Crystal & System & Theory & Remark & Result \\
\hline
amorphous Ga-Zn oxide (Ga:Zn = 5:1) & Ga atom (bonded to 4 O; 3.11 Å from the defect) at interstitial H (charge -1; as a hydroxyl; nearest metals Ga at 2.3 Å, Zn at 2.4 Å, Ga at 2.6 Å, Ga at 3.1 Å and Zn at 3.2 Å) & LAK on r2SCAN geometries & such values missed their lab check; a learned potential made the glass; metals trap two of the electrons & gallium-71 quadrupolar coupling C_Q 12.7 MHz \\
a-GaZnO (Ga:Zn = 1:1) & Ga atom (bonded to 4 O at 1.82 to 1.88 Å) (the 2nd highest in coupling of 3 such), quenched structure 4, no defects & HSE06 on r2SCAN geometries & such values missed their lab check; a learned potential made the glass & gallium-71 quadrupolar coupling C_Q 11.5 MHz \\
amorphous In-Ga-Zn oxide (In:Ga:Zn = 3:2:1) & Ga atom (neighbours O at 1.81, 1.88 and 1.92 Å; H at 1.53 Å; nearest metal Zn at 2.75 Å; 1.53 Å from the defect) at an O vacancy with two H 2.1 and 4.1 Å away (charge +2; as one H on metal and a hydroxyl; the missing O was bonded to 1 In and 2 Ga; the metals nearest to the vacant site are Ga at 2.4 Å, In at 2.5 Å, Ga at 2.6 Å, In at 3.2 Å and In at 3.3 Å) & HSE06 on r2SCAN geometries & such values missed their lab check; a learned potential made the glass & gallium-71 quadrupolar coupling C_Q -34.1 MHz; quadrupole asymmetry parameter η 0.72 \\
a-InGaO (In:Ga = 1:5) & Ga atom (bonded to 4 O; 3.95 Å from the defect) at an O vacancy holding two H (charge 0; as two H on metals; the missing O was bonded to 3 Ga; nearest metals Ga at 2.0 Å, Ga at 2.1 Å, Ga at 2.5 Å, Ga at 3.4 Å and In at 3.5 Å) & LAK on r2SCAN geometries & such values missed their lab check; a learned potential made the glass & gallium-71 quadrupolar coupling C_Q -15.6 MHz \\
a-In–Ga–Zn–O with cation ratio In:Ga:Zn = 1:3:6 & Ga atom (bonded to 4 O; 2.89 Å from the defect) at interstitial H (charge -1; as H on metal; nearest metals Zn at 1.6 Å, Zn at 1.7 Å, Zn at 2.8 Å, Zn at 2.8 Å and Ga at 2.9 Å) & LAK on r2SCAN geometries & such values missed their lab check; a learned potential made the glass; usually not the lowest form at this charge; includes a lasting rearrangement of the glass & gallium-71 quadrupolar coupling C_Q -11.5 MHz \\
amorphous Ga2O3 & Ga atom (bonded to 4 O; 3.41 Å from the defect) at an O vacancy holding one H (charge +1; as H on metal; the missing O was bonded to 3 Ga; nearest metals Ga at 2.0 Å, Ga at 2.0 Å, Ga at 2.2 Å, Ga at 3.1 Å and Ga at 3.3 Å) & HSE06 on r2SCAN geometries & such values missed their lab check; a learned potential made the glass & gallium-71 quadrupolar coupling C_Q 20.1 MHz \\
a-InGaO (In:Ga = 1:2) & Ga atom (bonded to 4 O; to 5 O without the defect; 3.98 Å from the defect) at an O vacancy (charge 0; the missing O was bonded to 1 In and 2 Ga; nearest metals Ga at 1.7 Å, In at 1.8 Å, Ga at 2.4 Å, Ga at 3.4 Å and Ga at 3.4 Å) & DFT-r2SCAN & such values missed their lab check; a learned potential made the glass; it may ionize in a larger cell & gallium-71 quadrupolar coupling C_Q -25.9 MHz; quadrupole asymmetry parameter η 0.26 \\
amorphous Ga-Zn oxide (Ga:Zn = 2:1) & Ga atom (bonded to 4 O; 3.03 Å from the defect) at interstitial H (charge -1; as a hydroxyl; nearest metals Ga at 2.4 Å, Zn at 2.4 Å, Zn at 2.5 Å, Ga at 3.0 Å and Ga at 3.4 Å) & HSE06 on r2SCAN geometries & such values missed their lab check; a learned potential made the glass; metals trap two of the electrons; includes a lasting rearrangement of the glass & gallium-71 quadrupolar coupling C_Q -10.6 MHz \\
a-In–Ga–Zn–O with cation ratio In:Ga:Zn = 1:4:1 & Ga atom (bonded to 4 O at 1.83 to 1.91 Å) (the 2nd highest in coupling of 3 such), quenched structure 8, no defects & DFT-r2SCAN & such values missed their lab check; a learned potential made the glass & gallium-71 quadrupolar coupling C_Q 10.8 MHz; quadrupole asymmetry parameter η 0.85 \\
a-In–Ga–Zn–O with cation ratio In:Ga:Zn = 2:3:1 & Ga atom (bonded to 4 O; 3.52 Å from the defect) at an O vacancy (charge 0; the missing O was bonded to 2 Ga and 1 Zn; nearest metals Ga at 0.9 Å, Ga at 2.0 Å, Zn at 2.2 Å, Zn at 2.9 Å and Ga at 3.2 Å) & DFT-r2SCAN & such values missed their lab check; a learned potential made the glass; includes a lasting rearrangement of the glass & gallium-71 quadrupolar coupling C_Q 19.0 MHz; quadrupole asymmetry parameter η 0.63 \\